Computed values

Task: estimate the r²SCAN result for hydrogen interstitial (H_i) in amorphous In-Ga oxide with In:Ga = 3:1 (net charge +1, hydroxide with In–O = 2.13 and 2.25 Å, Ga–O = 2.20 Å, shortest noncovalent H···O distance 1.92 Å) (remark: a learned potential made the glass; this method's wavenumbers just missed their lab check).
Answer: O-H stretching vibration wavenumber without anharmonic correction 3553 1/cm, O–H bond length 0.974 Å and H Bader charge 0.58 e

Task: estimate the r²SCAN result for hydrogen interstitial (H_i) in amorphous Ga-Zn oxide with Ga:Zn = 2:1 (charge state -1, OH group bound to Ga (1.88 Å) and Zn (2.01 Å) through O, H···O distance to the next O 2.18 Å) (remark: a learned potential made the glass; this method's wavenumbers just missed their lab check).
Answer: O-H stretching vibration wavenumber without anharmonic correction 3624 1/cm, O–H bond length 0.972 Å and H Bader charge 0.60 e

Q: What does r²SCAN give for hydrogen interstitial (H_i) in amorphous In-Zn oxide with In:Zn = 1:1 (charge state +1, H forms a hydroxyl on an O with two Zn neighbours (1.90, 2.03 Å) and one In (2.35 Å), nearest other O 1.71 Å from H) (remark: a learned potential made the glass; this method's wavenumbers just missed their lab check)?
A: The O-H stretching vibration wavenumber without anharmonic correction is 2983 1/cm, the O–H bond length is 1.002 Å and the H Bader charge is 0.63 e.

Q: What does r²SCAN give for hydrogen interstitial (H_i) in amorphous In-Ga oxide with In:Ga = 1:1 (charge state +1, OH group bound to Ga (1.85 Å) and In (2.14 Å) through O, H···O distance to the next O 1.77 Å) (remark: a learned potential made the glass; this method's wavenumbers just missed their lab check)?
A: The O-H stretching vibration wavenumber without anharmonic correction is 3277 1/cm, the O–H bond length is 0.989 Å and the H Bader charge is 0.63 e.

Task: estimate the r²SCAN result for interstitial H in amorphous InGaZnO4 (cooled at 3 K/ps) (charge +1, as a hydroxyl whose O is bonded to In at 2.19 Å, In at 2.20 Å, In at 2.29 Å, with the next O 1.74 Å from H) (remark: a learned potential made the glass; this method's wavenumbers just missed their lab check).
Answer: O-H stretching vibration wavenumber without anharmonic correction 3116 1/cm, O–H bond length 0.997 Å and H Bader charge 0.62 e

Task: estimate the r²SCAN result for interstitial H in amorphous In-Ga-Zn oxide (In:Ga:Zn = 1:4:1) (charge -1, as a hydroxyl whose O is bonded to Ga at 1.85 Å, Ga at 1.87 Å, with the next O 1.41 Å from H) (remark: a learned potential made the glass; this method's wavenumbers just missed their lab check).
Answer: O-H stretching vibration wavenumber without anharmonic correction 1970 1/cm, O–H bond length 1.062 Å and H Bader charge 0.65 e

Q: What does r²SCAN give for amorphous indium gallium zinc oxide (In:Ga:Zn = 2:1:1 in atomic ratio) with interstitial hydrogen (charge state -1, H forms a hydroxyl on an O with one Zn (2.11 Å) and two In neighbours (2.22, 2.26 Å), nearest other O 2.04 Å from H) (remark: a learned potential made the glass; this method's wavenumbers just missed their lab check)?
A: The O-H stretching vibration wavenumber without anharmonic correction is 3706 1/cm, the O–H bond length is 0.967 Å and the H Bader charge is 0.59 e.

Q: What does r²SCAN give for amorphous indium gallium zinc oxide (In:Ga:Zn = 1:3:2 in atomic ratio) with interstitial hydrogen (charge state -1, OH group bound to Ga (2.00 Å) and In (2.38 Å) through O, H···O distance to the next O 2.24 Å) (remark: a learned potential made the glass; this method's wavenumbers just missed their lab check)?
A: The O-H stretching vibration wavenumber without anharmonic correction is 3721 1/cm, the O–H bond length is 0.966 Å and the H Bader charge is 0.54 e.

Task: estimate the r²SCAN result for interstitial H in amorphous In-Zn oxide (In:Zn = 2:1) (charge -1, as a hydroxyl whose O is bonded to Zn at 2.09 Å, In at 2.33 Å, In at 2.35 Å, with the next O 1.99 Å from H) (remark: a learned potential made the glass; this method's wavenumbers just missed their lab check).
Answer: O-H stretching vibration wavenumber without anharmonic correction 3405 1/cm, O–H bond length 0.982 Å and H Bader charge 0.58 e

Q: What does r²SCAN give for interstitial H in amorphous In-Ga oxide (In:Ga = 1:2) (charge -1, as a hydroxyl whose O is bonded to In at 2.18 Å, In at 2.21 Å, with the next O 1.94 Å from H) (remark: a learned potential made the glass; this method's wavenumbers just missed their lab check)?
A: The O-H stretching vibration wavenumber without anharmonic correction is 3612 1/cm, the O–H bond length is 0.970 Å and the H Bader charge is 0.57 e.

Task: estimate the r²SCAN result for hydrogen interstitial (H_i) in amorphous Ga-Zn oxide with Ga:Zn = 1:2 (charge -1, hydroxyl O bonded to Zn at 1.93, 1.97 and 2.10 Å, next O at 1.5 Å from H) (remark: a learned potential made the glass; this method's wavenumbers just missed their lab check).
Answer: O-H stretching vibration wavenumber without anharmonic correction 2574 1/cm, O–H bond length 1.022 Å and H Bader charge 0.63 e

Q: What does r²SCAN give for interstitial hydrogen in amorphous In2O3 (charge state +1, H forms a hydroxyl on an O with two In neighbours (2.10, 2.13 Å), nearest other O 1.99 Å from H) (remark: a learned potential made the glass; this method's wavenumbers just missed their lab check)?
A: The O-H stretching vibration wavenumber without anharmonic correction is 3386 1/cm, the O–H bond length is 0.983 Å and the H Bader charge is 0.64 e.

Task: estimate the r²SCAN result for amorphous indium tin zinc oxide (In:Sn:Zn = 3:1:2 in atomic ratio) with interstitial hydrogen (charge state +1, H forms a hydroxyl on an O with two In neighbours (2.15, 2.22 Å), nearest other O 1.61 Å from H) (remark: a learned potential made the glass; this method's wavenumbers just missed their lab check).
Answer: O-H stretching vibration wavenumber without anharmonic correction 3152 1/cm, O–H bond length 0.991 Å and H Bader charge 0.61 e

Q: What does r²SCAN give for hydrogen interstitial (H_i) in amorphous In-W oxide with In:W = 5:1 (charge -1, hydroxyl O bonded to In at 2.19, 2.21 and 2.32 Å, next O at 1.83 Å from H) (remark: a learned potential made the glass; this method's wavenumbers just missed their lab check)?
A: The O-H stretching vibration wavenumber without anharmonic correction is 3397 1/cm, the O–H bond length is 0.983 Å and the H Bader charge is 0.62 e.

Task: estimate the r²SCAN result for hydrogen interstitial (H_i) in amorphous In-Ga oxide with In:Ga = 2:1 (charge -1, hydroxyl O bonded to In at 2.19, 2.20 and 2.34 Å, next O at 1.87 Å from H) (remark: a learned potential made the glass; this method's wavenumbers just missed their lab check).
Answer: O-H stretching vibration wavenumber without anharmonic correction 3570 1/cm, O–H bond length 0.974 Å and H Bader charge 0.60 e

Task: estimate the r²SCAN result for amorphous indium gallium zinc oxide (In:Ga:Zn = 3:1:1 in atomic ratio) with interstitial hydrogen (charge state +1, OH group bound to Ga (2.15 Å) and In (2.16 Å) through O, H···O distance to the next O 2.45 Å) (remark: a learned potential made the glass; this method's wavenumbers just missed their lab check).
Answer: O-H stretching vibration wavenumber without anharmonic correction 3714 1/cm, O–H bond length 0.967 Å and H Bader charge 0.56 e

Task: estimate the r²SCAN result for amorphous indium gallium zinc oxide (In:Ga:Zn = 10:1:1 in atomic ratio) with interstitial hydrogen (charge state -1, H forms a hydroxyl on an O with two In neighbours (2.17, 2.27 Å) and one Zn (2.34 Å), nearest other O 1.72 Å from H) (remark: a learned potential made the glass; this method's wavenumbers just missed their lab check).
Answer: O-H stretching vibration wavenumber without anharmonic correction 3240 1/cm, O–H bond length 0.986 Å and H Bader charge 0.60 e

Q: What does r²SCAN give for interstitial hydrogen in amorphous Ga2O3 (charge state +1, H forms a hydroxyl on an O with two Ga neighbours (1.95, 1.96 Å), nearest other O 1.89 Å from H) (remark: a learned potential made the glass; this method's wavenumbers just missed their lab check)?
A: The O-H stretching vibration wavenumber without anharmonic correction is 3504 1/cm, the O–H bond length is 0.975 Å and the H Bader charge is 0.60 e.

Task: estimate the r²SCAN result for hydrogen interstitial (H_i) in amorphous Ga-Zn oxide with Ga:Zn = 1:5 (charge state +1, H forms a hydroxyl on an O with one Ga (1.93 Å) and two Zn neighbours (2.13, 2.19 Å), nearest other O 1.83 Å from H) (remark: a learned potential made the glass; this method's wavenumbers just missed their lab check).
Answer: O-H stretching vibration wavenumber without anharmonic correction 3216 1/cm, O–H bond length 0.993 Å and H Bader charge 0.62 e

Q: What does r²SCAN give for amorphous indium gallium zinc oxide (In:Ga:Zn = 2:3:1 in atomic ratio) with interstitial hydrogen (charge state -1, H forms a hydroxyl on an O with two Ga neighbours (1.86, 2.18 Å), nearest other O 1.62 Å from H) (remark: a learned potential made the glass; this method's wavenumbers just missed their lab check)?
A: The O-H stretching vibration wavenumber without anharmonic correction is 3177 1/cm, the O–H bond length is 0.990 Å and the H Bader charge is 0.63 e.

Task: estimate the r²SCAN result for amorphous indium gallium zinc oxide (In:Ga:Zn = 3:2:1 in atomic ratio) with interstitial hydrogen (charge state +1, OH group bound to Ga (1.87 Å) and In (2.07 Å) through O, H···O distance to the next O 1.58 Å) (remark: a learned potential made the glass; this method's wavenumbers just missed their lab check).
Answer: O-H stretching vibration wavenumber without anharmonic correction 2671 1/cm, O–H bond length 1.019 Å and H Bader charge 0.64 e

Task: estimate the r²SCAN result for hydrogen interstitial (H_i) in amorphous In-Ga oxide with In:Ga = 1:5 (charge state +1, OH group bound to Ga (1.87 Å) and In (2.19 Å) through O, H···O distance to the next O 1.7 Å) (remark: a learned potential made the glass; this method's wavenumbers just missed their lab check).
Answer: O-H stretching vibration wavenumber without anharmonic correction 3050 1/cm, O–H bond length 0.999 Å and H Bader charge 0.63 e

Task: estimate the r²SCAN result for amorphous indium gallium zinc oxide (In:Ga:Zn = 2:1:2 in atomic ratio) with interstitial hydrogen (charge state -1, H forms a hydroxyl on an O with one Zn (2.06 Å) and two In neighbours (2.17, 2.36 Å), nearest other O 1.68 Å from H) (remark: a learned potential made the glass; this method's wavenumbers just missed their lab check).
Answer: O-H stretching vibration wavenumber without anharmonic correction 3130 1/cm, O–H bond length 0.993 Å and H Bader charge 0.60 e

Task: estimate the r²SCAN result for amorphous indium gallium zinc oxide (In:Ga:Zn = 1:2:1 in atomic ratio) with interstitial hydrogen (charge state +1, H forms a hydroxyl on an O with two Ga neighbours (1.89, 2.05 Å), nearest other O 1.65 Å from H) (remark: a learned potential made the glass; this method's wavenumbers just missed their lab check).
Answer: O-H stretching vibration wavenumber without anharmonic correction 2995 1/cm, O–H bond length 1.001 Å and H Bader charge 0.62 e